Calculated properties

reduced-density amorphous InGaZnO4 (ρ = 5.53 g cm⁻³), Ga atom (neighbours O at 1.83, 1.92 and 1.92 Å; H at 1.53 Å; nearest metal Ga at 2.73 Å; 1.53 Å from the defect) at interstitial H (charge -1; as H on metal; nearest metals Ga at 1.5 Å, Ga at 2.5 Å, Zn at 2.8 Å, Ga at 3.3 Å and Ga at 3.4 Å); DFT-r2SCAN (remark: not checked against measurements; a learned potential made the glass; usually not the lowest form at this charge; includes a lasting rearrangement of the glass; without the cell's charged background, about 0.2 eV higher per unit of positive charge; with the core hole its sign may differ); Ga 1s binding energy shift in the initial-state approximation, relative to the Ga mean in the pristine film: -0.10 eV; initial-state ΔBE(Ga 1s) vs. the same atom without the defect: -0.47 eV